When the (001) surface plane of BaSm2Mo4O16 (C2/c) is calculated with DD-RSH-CAM, as a correction to r²SCAN (remark: 4f levels left out), the DD-RSH-CAM ionization potential is 8.28 eV and the EA (DD-RSH-CAM) is 1.66 eV.
We ran DD-RSH-CAM, as a correction to r²SCAN on the (011) surface plane of BaZn2O3 (Immm) (remark: about 1.4 eV more on a face of like energy) and found that its DD-RSH-CAM ionization potential is 4.51 eV and its EA (DD-RSH-CAM) is 0.16 eV.
When the (010) surface of ZnIn2GeN4 (Pc) is calculated with DD-RSH-CAM, as a correction to r²SCAN, the DD-RSH-CAM ionization potential is 5.97 eV and the EA (DD-RSH-CAM) is 4.15 eV.
When the (010) surface of orthorhombic CaHfO3 (Pnma) is calculated with DD-RSH-CAM, as a correction to r²SCAN, the DD-RSH-CAM ionization potential is 7.14 eV and the EA (DD-RSH-CAM) is -0.46 eV.